Calculations on monoclinic In2Ni2O5 in P2/c, #13 with r2SCAN+U yield a volume of 11 Å³/atom.
Calculations on ScAlSiO5 in P21/c with r2SCAN yield a volume of 13 Å³/atom.